Calculated properties

O vacancy in the vicinity of the a-Al2O3/a-HfO2 interface, 0.1 Å into the amorphous Al2O3 from interface 1, total charge +2, reaction: H in the O vacancy + H on a nearby anion → the vacancy + H2 by HISS (remark: one path at one site in one model; not checked against measurements) => forward energy barrier 0.52 eV, energy of the transition state relative to the final state 1.43 eV, EFS − EIS -0.91 eV
a Si dangling bond (backed by two Si and one O) near the interface of HfSiO4 on Si(001), 0.6 Å into the Si from interface 2, the lower (001) face of Si against HfSiO4, total charge 0, reaction: Si• + H2 → Si-H + H by LC-ωPBE (remark: one path at one site in one model; the released atom ends up bonded, not free; the same calculation in HSE06 missed its lab check) => forward energy barrier 1.08 eV, energy of the transition state relative to the final state 1.66 eV, EFS − EIS -0.58 eV